Calculated properties

Formula & Symmetry & Case & Method & Remark & Result \\
\hline
monoclinic hafnium(IV) oxide & - & La replacing Hf next to a vacancy on the O sublattice (LaHf–VO), charge +2, spin 1/2, on the O site with 3 Hf at a mean 2.08 Å, about C1 symmetry, nucleus: Hf with 7 O at 2.04 to 2.21 Å, 2.19 Å from the atom with the most spin & hybrid DFT (HSE06) & the isotropic part lacks core polarization & principal ¹⁷⁷Hf hyperfine value (smallest in size) -13.3 MHz; principal ¹⁷⁷Hf hyperfine value (middle in size) -13.8 MHz; principal ¹⁷⁷Hf hyperfine value (largest in size) -15.7 MHz \\
cell of 16 MgO formula units in the NaCl structure with 2 Be substituting for Mg & - & one quasi-random cell, (001) film at -2% biaxial strain, space group P1, pseudocubic axes a ≤ b, single domain at 0 K and fixed strain & DFT (LDA) & the same calculation in r2SCAN+rVV10 missed its lab check; r2SCAN+rVV10 misses the rise in permittivity seen in real (Be,Mg)O films & mean static permittivity 10.2; static permittivity normal to the film 11.4; static permittivity along a 8.87; static permittivity along b 10.5; static permittivity along c 11.4 \\
gaseous Ni(CO)2(PMe3) & - & name: dicarbonyl(trimethylphosphine)nickel & binary-encounter-Bethe (BEB) theory on Hartree-Fock orbitals with an ωB97M-V threshold & not checked against measurements; its ionization threshold is unsure; Hartree-Fock's electronic state may differ from DFT's & electron-impact ionization rate coefficient (Maxwellian electrons, kT = 2 eV) 4.9e-16 m³/s; electron-impact ionization rate coefficient (Maxwellian electrons, kT = 3 eV) 3.2e-15 m³/s; electron-impact ionization rate coefficient (Maxwellian electrons, kT = 5 eV) 2e-14 m³/s; electron-impact ionization rate coefficient (Maxwellian electrons, kT = 10 eV) 1.1e-13 m³/s \\
clean α-Al₂O₃(0001) surface & - & reaction CCTBA → CO* + C11H10Co2O5* (dissociative adsorption), surface supercell of 1.37 nm² & r²SCAN+rVV10 & a more strongly bound state lies off this path & zero-point correction to the activation barrier (from the adsorbed state) -0.07 eV; zero-point correction to the adsorption energy before reaction 0.01 eV \\
Ru at the Σ19 symmetric tilt GB with boundary plane (116) and tilt axis [1-10] in bcc Mo & - & areal solute density 1.63 atoms/nm² & DFT (PBEsol) & the same calculation in r2SCAN missed its lab check & segregation energy from its most stable site in bulk Mo (negative if bound) (most stable site) -1.11 eV \\
copper ad-atom on a free-standing InSe sheet one layer thick & - & - & hybrid DFT (HSE06) & the same atoms are lower as another defect; such sites, shapes and spins missed their lab check & Bader charge of the Cu atom (charge 0) 0.34 e; net spin moment (charge -1) 0.0 μB; distance from the Cu atom to its nearest neighbour, Se (charge -1) 2.24 Å; Bader charge of the Cu atom (charge -1) 0.26 e \\
melt-quenched amorphous InGaZnO₄ (quench rate 3 K/ps) & - & Ga atom (bonded to 4 O; 3.46 Å from the defect) at an O vacancy (charge +2; the missing O was bonded to 2 In and 1 Zn; nearest metals In at 2.2 Å, Zn at 2.5 Å, Ga at 2.9 Å, In at 3.4 Å and Zn at 3.5 Å) & HSE06 on r²SCAN geometries & such values missed their lab check; a learned potential made the glass & quadrupole coupling C_Q of ⁷¹Ga -18.0 MHz \\
Al at the Cu(111)/TiN(111) coincidence interface with Ti-terminated TiN & - & lowest-energy interstitial site, 1 solute per 0.66 nm², 4:3 surface-cell coincidence, twist 30°, TiN strain -2.4% and -2.4% & DFT (r2SCAN) & not checked against measurements; an idealized interface, with no sites tried inside the TiN & segregation energy from a substitutional site in bulk Cu (negative if bound) 0.89 eV \\
4H-carborundum & P6₃mc, No. 186 & W at an interstitial site (Wᵢ), μ_tot(q = +2) = 0 μB, μ_tot(q = +1) = 1 μB & hybrid DFT (HSE06) & such barriers missed their lab check, and real ones can be far lower & Marcus capture barrier (electron capture at charge +2) 1.24 eV; classical capture barrier from the configuration-coordinate curves (hole capture at charge +1) 0.97 eV; Marcus capture barrier (hole capture at charge +1) 0.33 eV \\
SiO₂ (amorphous, 1.4 free OH/nm²) & - & one impact of a neutral 35 eV Ar atom, incident along the normal, aimed at a point 0.1 Å from the highest Si atom, on a line that passes 1.28 Å from O at the top and 1.96 Å from H 0.1 Å above the top, slab at 0 K & r²SCAN molecular dynamics & not checked against measurements; one trajectory, not a mean; a learned potential made the glass & kinetic energy of the reflected Ar 3.74 eV; share of its energy that the reflected Ar keeps 10.7 %; exit angle of the reflected Ar (from the normal) 38 degrees; scattering angle of the reflected Ar (from its incident direction) 142 degrees \\
O interstitial in amorphous In-Ga-O (In:Ga = 1:5) & - & at a site where it rests at charge 0 as a peroxide ion, with O bonded to Ga at 1.85 Å, Ga at 2.34 Å, and O bonded to Ga at 1.96 Å, In at 2.18 Å, Fermi level at the conduction band minimum, against ½O2 & HISS & a learned potential made the glass; not checked against measurements, and a related check on crystals missed; a single hole may be bound too weakly; one site in one model; includes a lasting rearrangement of the glass & formation energy (charge -1) -0.48 eV \\
NH₃ on the bare rhenium (0001) surface & - & molecular adsorption, coverage 0.95 nm⁻² & RPBE & the same calculation in r2SCAN+rVV10 missed its lab check & adsorption energy (negative if bound) -0.64 eV \\